Calculated properties

Within r2SCAN meta-GGA, a (100)-oriented surface of monoclinic V3PtN in C2/m (13.2 Å thick) is found to have an E_surf of 2.7 J m-2.

Within r2SCAN+rVV10, the (101) surface of CaLaCo4Ge4 in P4/mmm (7.4 Å film) is found to have a calculated energy gap of 0.0 eV.

Within SevenNet-0 (machine-learned potential), monoclinic FePt2Ni6 in C2/m (remark: without LO-TO splitting) is found to have a highest phonon wavenumber at q = 0 (without LO–TO splitting) of 252 cm-1.

Within r2SCAN+D3(BJ), orthorhombic ordered Cd0.2Hg0.4Mg0.4S0.8Se0.2 in Imm2 (remark: doubtful: it includes the strain energy of another functional's geometry) is found to have a heat of formation of -0.8 eV/atom.

A (110)-oriented surface of cubic RuPdAs in F-43m (12.1 Å thick) was studied in r2SCAN meta-GGA, where its nearest-neighbor distance averaged over all atoms equals 2.450 Å, its slab thickness d between the centres of the outermost atoms equals 10.22 Å and its min. internuclear distance equals 2.394 Å.

Within mBEEF, the (110) surface of TiMnIrZn in F-43m (6.3 Å film) (remark: doubtful) is found to have a density of states N(E) averaged over approximately EF ± 0.2 eV of 0.650 states/eV per atom, a degree of spin polarisation around EF of -22.75 % and a largest single-site spin moment (m_max) of 4.081 Bohr magnetons.

rhombohedral SrMgSc2Au4 in R-3m was studied in r2SCAN meta-GGA, where its density of states N(E) averaged over approximately EF ± 0.4 eV equals 0.595 states/eV per atom.

A (100)-oriented surface of monoclinic Ti3InN in C2/m (4.4 Å thick) was studied in r2SCAN meta-GGA, where its density of states N(E) averaged over approximately EF ± 0.2 eV equals 0.977 states/eV per atom.

trigonal Ti3Cr3CN5 in P3m1 was studied in v2-sregTM (remark: not the ground state), where its density of states N(E) averaged over approximately EF ± 0.4 eV equals 0.454 states/eV per atom, its degree of spin polarisation around EF equals 38.22 % and its largest single-site spin moment (m_max) equals 2.721 Bohr magnetons.

TlNiGaF6 in P312 was studied in WC, where its largest single-site spin moment (m_max) equals 1.693 Bohr magnetons.

Within DFT (PBEsol), a (100)-oriented surface of orthorhombic ordered Mg0.4Cd0.2Zn0.4Se in Imm2 (4.1 Å thick) is found to have an electron affinity of 3.5 eV.

The point defect La(Sc) (14-fold site) in orthorhombic Sc3Se in Pnma (1 of 24 replaced) was studied in rev-vdW-DF2, where its density of states N(E) averaged over approximately EF ± 0.4 eV equals 1.108 states/eV per atom.